First-principles data

| formula | system | theory | remark | closest approach of the molecule's Hf to any surface Mo atom [Å] | closest approach of the molecule's N to any surface Mo atom [Å] | maximum fractional increase in the molecule's Hf-N bond length upon adsorption [%] | Bader net charge of the adsorbate [e] |
|---|---|---|---|---|---|---|---|
| bare (110) face of molybdenum | tetrakis(ethylmethylamido)hafnium adsorbed, 1.12 nm² supercell | r2SCAN+rVV10 | crowded by its periodic images | 2.97 | 2.32 | 7 | -0.46 |